First-principles data

DFT (r2SCAN) predicts that Ge impurity at the (10-12) symmetric tilt boundary with [1-210] tilt axis in hexagonal close-packed Ru (one impurity atom per 0.69 nm²) (remark: only its sign was checked against measurements) has a Rice-Wang change in the work of separation per solute atom (negative if embrittling) (solute left where the cleavage finds it) of -0.56 eV and a change in the work of separation per area (solute left where the cleavage finds it) of -0.13 J/m².

optB88-vdW//rev-vdW-DF2 gives CHCHCCHCH* → CHCHCCH* + CH* on Ir(100) (remark: not checked against measurements) a reaction energy (each species adsorbed separately) of -0.03 eV.

r2SCAN with half a core hole predicts that an O atom (neighbours Zn at 1.93 Å (which has 5 O), In at 2.06 Å (6 O), In at 2.07 Å (5 O)) in amorphous indium gallium zinc oxide with an atomic ratio of In:Ga:Zn = 4:2:3 (undefected host, quenched structure no. 5, broadening width 1 eV, energies corrected to reproduce the experimental peak in ZnO) (remark: such values missed their lab check; a learned potential made the glass) has an onset of the O K-edge absorption (where the cross-section reaches 0.25 Mb) of 531.48 eV, a centroid of the O K-edge absorption (over 528 to 548 eV) of 538.66 eV, a peak energy of the O K-edge absorption (1st of 3 peaks) of 533.0 eV, a peak energy of the O K-edge absorption (2nd of 3 peaks) of 535.9 eV and a peak energy of the O K-edge absorption (3rd of 3 peaks) of 538.1 eV.

BEEF-vdW on rescaled rev-vdW-DF2 geometries predicts that the Nb_Ni substitutional defect 0.7 Å beneath the Ni-terminated (100) surface of δ-Ni2Si (c > a > b cell setting) (remark: the same calculation in rev-vdW-DF2 missed its lab check on pure metals; a host atom moved far off its site; reference state: a whole plane shifted sideways, so it may depend on the slab's size) has a segregation energy (from the like site 3.8 Å deep, negative if this site is favored) of 0.21 eV.